Simulation summary

* hexagonal Ga2InMn9 in P-62m, +2% (0001) biaxial strain, out-of-plane dimension fixed: DFT (PBEsol) (remark: doubtful) DOS within ~0.4 eV of E_F 1.207 states/eV per atom, electron spin polarization in an energy window around E_F -11.94 %, maximum spin magnetic moment on a single atom 1.245 μB, total energy per atom referenced to zero strain 12.34 meV per atom, mean in-plane normal stress in the tension-positive convention 8.048 GPa
* monoclinic V2W2S5Te3 in Cm, -2.4% (100) biaxial strain: rev-vdW-DF2 (remark: doubtful) DOS within ~0.4 eV of E_F 0.498 states/eV per atom
* Pb3ZrNb2O9 in Pm: DFT-LDA DOS within ~0.4 eV of E_F 0.295 states/eV per atom
* orthorhombic VNbTi2S8 in Pmmm, +3% shear, axes [010] and [100]: AM05 DOS within ~0.4 eV of E_F 0.479 states/eV per atom, maximum spin magnetic moment on a single atom 0.000 μB